[PBEsol] Ru3Ag in P4/mmm, (110) surface, 3.8 Å film: mean NN distance = 2.543 Å, extent of the slab's atomic coordinates along the surface normal = 2.083 Å, minimum interatomic distance = 2.467 Å
[PBE] cubic magnesium germanide (1 1 1), d_slab = 11.1 Å: mean NN distance = 2.740 Å, extent of the slab's atomic coordinates along the surface normal = 8.889 Å, minimum interatomic distance = 2.702 Å
[PBEsol] ZrTiN2 (11-20) in P-6m2, d_slab = 4.6 Å: mean NN distance = 2.008 Å, extent of the slab's atomic coordinates along the surface normal = 3.023 Å, minimum interatomic distance = 1.924 Å
[LDA] Mg2Ni (1 0 1) in I4/mcm, d_slab = 9.9 Å: mean NN distance = 2.489 Å, extent of the slab's atomic coordinates along the surface normal = 8.535 Å, minimum interatomic distance = 2.349 Å
[PBEsol] HfTiSi2 (0 1 0) in Pmc2_1, d_slab = 10.2 Å: mean NN distance = 2.500 Å, extent of the slab's atomic coordinates along the surface normal = 9.274 Å, minimum interatomic distance = 2.377 Å
[PBE] InSb (indium antimonide), (110)-cut slab, ~9 Å thick, outermost Sb replaced by P: mean NN distance = 2.675 Å, thickness between the outermost atoms = 6.839 Å, substituent–host NN distance in the slab = 2.579 Å
[PBEsol] TaNbSb2 in Imm2, (100) surface, 5.5 Å film: mean NN distance = 2.790 Å, extent of the slab's atomic coordinates along the surface normal = 4.792 Å, minimum interatomic distance = 2.657 Å
[LDA] TaGeC2 (10-10) in P6_3mc, d_slab = 5.6 Å: mean NN distance = 1.962 Å, extent of the slab's atomic coordinates along the surface normal = 3.547 Å, minimum interatomic distance = 1.909 Å